Computed values

1. cubic ZnS (F-43m) doped with Al on 3.12% of the Zn sites (8.0×10²⁰ cm⁻³), periodic charge-neutral doping, pristine r2SCAN lattice constants, SOC not included: LAK on r2SCAN geometries (remark: not checked against measurements; the sampled k-points may miss some valleys) Fermi level relative to the conduction band minimum of the undoped host at the same electron concentration with a jellium background 0.922 eV